| Compound | System | Method | Remark | Result |
|---|---|---|---|---|
| bare AlN(10-10) | ordered monolayer of the phosphonic acid C12H24F3O3P (R-PO(OH)2 → RPO3H* + H*, R = 12,12,12-trifluorododecyl, H* on a surface anion), 3.24 molecules per nm², 1 per cell | rev-vdW-DF2 | not checked against measurements; protons moved, so the layer isn't quite the equation's product | reaction energy per molecule (from the uncoated surface and the gas, negative if favourable) -7.45 eV; reaction energy per area (from the uncoated surface and the gas, negative if favourable) -24.1 eV/nm² |
| COOH adsorbed on Mo(321) precovered with 6.3 Br per nm² | 1.11 nm² cell | RPBE//rev-vdW-DF2 | the same calculation in rev-vdW-DF2 missed its lab check on clean surfaces | formation energy (against H2O(g), CH4(g) and H2(g)) 2.32 eV; change in adsorption energy from the clean surface (positive if weaker) 1.10 eV |